Computed values

CuGaSi2As4 (space group I-4) was studied in r²SCAN, where its hole effective mass in the lightest direction equals 0.28 mₑ, its largest principal effective mass of holes equals 0.37 mₑ, its DOS effective mass md* for holes equals 0.42 mₑ, its energy separation between the highest and second-highest valence bands at the VBM k-point equals 0.10 eV, its minimum energy spacing between the highest and second-highest valence bands near the band edge equals 0.05 eV and its energy separation between the VBM and the opposite-spin valence band edge equals 0.00 eV.
Within a calculation of effective masses (r2SCAN on HSE06's structure, without spin-orbit coupling), perovskite CdSnO3 is found to have a hole effective mass in the lightest direction of 1.57 mₑ, a largest principal effective mass of holes of 4.41 mₑ, an energy separation between the highest and second-highest valence bands at the VBM k-point of 0.21 eV, a minimum interband spacing to the next-higher band over near-edge electron states of 3.64 eV, a minimum energy spacing between the highest and second-highest valence bands near the band edge of 0.00 eV and an energy separation between the CBM and the opposite-spin conduction band edge of 0.00 eV.
SbSeBr (space group Pnma) was studied in a calculation of effective masses (r2SCAN on HSE06+D3's structure, without spin-orbit coupling), where its hole effective mass in the lightest direction equals 0.46 mₑ, its largest principal effective mass of holes equals 1.11 mₑ, its energy separation between the highest and second-highest valence bands at the VBM k-point equals 0.54 eV, its minimum interband spacing to the next-higher band over near-edge electron states equals 0.00 eV, its minimum energy spacing between the highest and second-highest valence bands near the band edge equals 0.42 eV and its r2SCAN limited electron DOS effective mass equals 0.97 mₑ.
Within a calculation of effective masses (r2SCAN on HSE06's structure, without spin-orbit coupling), potassium mercury oxide (K2HgO2) (space group I4/mmm) is found to have a hole effective mass in the lightest direction of 3.35 mₑ, an energy separation between the highest and second-highest valence bands at the VBM k-point of 0.00 eV, a minimum interband spacing to the next-higher band over near-edge electron states of 1.82 eV and a minimum energy spacing between the highest and second-highest valence bands near the band edge of 0.00 eV.
rubidium silver palladium chloride (Rb2AgPdCl5) (space group P4/mmm) was studied in a calculation of effective masses (r2SCAN on HSE06's structure, without spin-orbit coupling), where its hole effective mass in the lightest direction equals 0.71 mₑ, its largest principal effective mass of holes equals 0.79 mₑ, its energy separation between the highest and second-highest valence bands at the VBM k-point equals 0.53 eV, its minimum interband spacing to the next-higher band over near-edge electron states equals 3.77 eV, its minimum energy spacing between the highest and second-highest valence bands near the band edge equals 0.35 eV and its largest r²SCAN effective mass of either carrier type along any direction equals 0.79 mₑ.
mercury indium selenide (HgIn2Se4) (space group C2/m) was studied in a calculation of effective masses (r2SCAN on HSE06+D3's structure, without spin-orbit coupling), where its hole effective mass in the lightest direction equals 0.22 mₑ, its largest principal effective mass of holes equals 5.67 mₑ, its energy separation between the highest and second-highest valence bands at the VBM k-point equals 0.16 eV, its minimum interband spacing to the next-higher band over near-edge electron states equals 0.68 eV and its minimum energy spacing between the highest and second-highest valence bands near the band edge equals 0.01 eV.
Within a calculation of effective masses (r2SCAN on HSE06's structure, without spin-orbit coupling), chalcopyrite LiAlTe2 is found to have a hole effective mass in the lightest direction of 0.62 mₑ, a largest principal effective mass of holes of 0.85 mₑ, an energy separation between the highest and second-highest valence bands at the VBM k-point of 0.18 eV, a minimum interband spacing to the next-higher band over near-edge electron states of 0.13 eV and a minimum same-k energy spacing between the topmost valence band and the next near the valence band maximum in r²SCAN of 0.10 eV.
Within a calculation of effective masses (r2SCAN on HSE06+D3's structure, without spin-orbit coupling), Y2Br2Cl (space group C2/m) is found to have a hole effective mass in the lightest direction of 2.99 mₑ, a largest principal effective mass of holes of 37.65 mₑ, an energy separation between the highest and second-highest valence bands at the VBM k-point of 0.43 eV, a minimum interband spacing to the next-higher band over near-edge electron states of 0.05 eV and a minimum energy spacing between the highest and second-highest valence bands near the band edge of 0.18 eV.
Within a calculation of effective masses (r2SCAN on HSE06+D3's structure, without spin-orbit coupling), GaSeCl (space group Pca2_1) is found to have a hole effective mass in the lightest direction of 0.79 mₑ, a largest principal effective mass of holes of 4.65 mₑ, an energy separation between the highest and second-highest valence bands at the VBM k-point of 0.09 eV, a minimum interband spacing to the next-higher band over near-edge electron states of 0.36 eV and a minimum energy spacing between the highest and second-highest valence bands near the band edge of 0.00 eV.
cesium manganese tin chloride (Cs2MnSnCl6) (space group P4/mbm) was studied in r2SCAN+rVV10, where its hole effective mass in the lightest direction equals 0.23 mₑ, its DOS effective mass md* for holes equals 0.86 mₑ, its energy separation between the highest and second-highest valence bands at the VBM k-point equals 0.01 eV, its minimum energy spacing between the highest and second-highest valence bands near the band edge equals 0.00 eV and its energy separation between the VBM and the opposite-spin valence band edge equals 0.00 eV.
Within a calculation of effective masses (r2SCAN on HSE06+D3's structure, without spin-orbit coupling), MgGeSb2I4 (space group P3m1) is found to have a hole effective mass in the lightest direction of 1.00 mₑ, a largest principal effective mass of holes of 1.53 mₑ, an energy separation between the highest and second-highest valence bands at the VBM k-point of 0.67 eV, a minimum interband spacing to the next-higher band over near-edge electron states of 0.18 eV and a minimum energy spacing between the highest and second-highest valence bands near the band edge of 0.59 eV.
Within a calculation of effective masses (r2SCAN on HSE06's structure, without spin-orbit coupling), Na2Cu2ZrS4 (space group C2/m) is found to have a hole effective mass in the lightest direction of 0.35 mₑ, a largest principal effective mass of holes of 14.05 mₑ, an energy separation between the highest and second-highest valence bands at the VBM k-point of 0.49 eV, a minimum interband spacing to the next-higher band over near-edge electron states of 1.45 eV, a minimum energy spacing between the highest and second-highest valence bands near the band edge of 0.37 eV and an energy separation between the CBM and the opposite-spin conduction band edge of 0.00 eV.
chalcopyrite BeGeAs2 was studied in a calculation of effective masses (r2SCAN on HSE06's structure, without spin-orbit coupling), where its hole effective mass in the lightest direction equals 0.31 mₑ, its largest principal effective mass of holes equals 0.33 mₑ, its energy separation between the highest and second-highest valence bands at the VBM k-point equals 0.00 eV, its minimum interband spacing to the next-higher band over near-edge electron states equals 0.00 eV, its minimum energy spacing between the highest and second-highest valence bands near the band edge equals 0.00 eV and its average effective mass of the heavier carrier (r2SCAN) equals 0.36 mₑ.
Within a calculation of effective masses (r2SCAN on HSE06's structure, without spin-orbit coupling), mercury niobium oxide (HgNbO3) (space group C2/m) is found to have a hole effective mass in the lightest direction of 0.36 mₑ, a largest principal effective mass of holes of 4.32 mₑ, an energy separation between the highest and second-highest valence bands at the VBM k-point of 0.78 eV, a minimum interband spacing to the next-higher band over near-edge electron states of 0.61 eV and a minimum energy spacing between the highest and second-highest valence bands near the band edge of 0.64 eV.
Within a calculation of effective masses (r2SCAN on HSE06's structure, without spin-orbit coupling), ZnGeAsP (space group Cc) is found to have a hole effective mass in the lightest direction of 0.28 mₑ, a largest principal effective mass of holes of 0.40 mₑ, an energy separation between the highest and second-highest valence bands at the VBM k-point of 0.12 eV, a minimum interband spacing to the next-higher band over near-edge electron states of 0.00 eV, a minimum energy spacing between the highest and second-highest valence bands near the band edge of 0.07 eV and an average effective mass of the heavier carrier (r2SCAN) of 0.35 mₑ.
Within a calculation of effective masses (r2SCAN on HSE06+D3's structure, without spin-orbit coupling), InSb2S4Cl (space group C2/m) is found to have a hole effective mass in the lightest direction of 0.68 mₑ, a largest principal effective mass of holes of 5.33 mₑ, an energy separation between the highest and second-highest valence bands at the VBM k-point of 0.29 eV, a minimum interband spacing to the next-higher band over near-edge electron states of 0.00 eV and a minimum energy spacing between the highest and second-highest valence bands near the band edge of 0.08 eV.